formula	symmetry	case	theory	remark	γ$_{surf}$ [J m⁻²]
Li$_2$MnSn$_3$O$_8$	R$\bar{3}$m	(01$\bar{1}$5) face	r2SCAN+U	-	1.08
BaSr$_7$Ti$_4$Tc$_4$O$_{24}$	Pmmm	(111) face	r²SCAN	-	1.57
Na$_2$CdSiO$_4$	I$\bar{4}$2m	(112) face	r²SCAN	-	0.79
Cr$_4$Pd	I4/mmm	(105) face	r2SCAN+rVV10	-	2.36
Au2ZnGa3	P4/nmm	(101) surface	r²SCAN	-	0.77
Fe3RhGe4	R3	(11-20) surface	r²SCAN	-	1.11
Mn$_2$TiSn	Fm$\bar{3}$m	(100) face	r²SCAN	-	1.44
LaMnThOsO7	Imm2	(010) surface	r2SCAN+U	perhaps lowered by a distortion	1.14
CaMg3Zn2P4	P-3m1	(0001) surface	r²SCAN	-	0.71
V$_3$Cr$_2$GaSn$_2$	I4/m	(100) face	r²SCAN	-	1.24
K3AsSe2S2	Pnma	(010) surface	r²SCAN	-	0.21
VMn$_3$C	Pm$\bar{3}$m	(210) face	r²SCAN	-	2.05
Be$_2$SiO$_4$	I$\bar{4}$	(110) face	r²SCAN	-	1.20
WRe$_3$C$_2$	P3m1	(10$\bar{1}$0) face	r²SCAN	-	3.55
ReO$_2$	Pbcn	(110) face	r2SCAN+rVV10	-	2.02
Tl$_2$RaGeTe$_4$	P2$_1$/c	(11$\bar{1}$) face	r²SCAN	-	0.18
HfTi6Mn8Al	Pm-3m	(210) surface	r²SCAN	-	1.82
Sr7Sn(BO3)6	R-3	(10-11) surface	r²SCAN	-	1.00
LiBSe$_2$O$_8$	P$\bar{4}$	(001) face	r²SCAN	-	0.51
Rb$_3$SbTe$_4$	Pnma	(011) face	r2SCAN+rVV10	-	0.24
Rb4KBaMg8Ga8(NO)F48·2H2O	P1	(1-10) surface	r²SCAN	-	0.53
Cs$_2$AgScF$_6$	Fm$\bar{3}$m	(111) face	r²SCAN	may be polar	0.65
Mn2MoF7	C2221	(100) surface	r2SCAN+U	-	0.65
MgZn3O4	Pm-3m	(211) surface	r²SCAN	-	1.43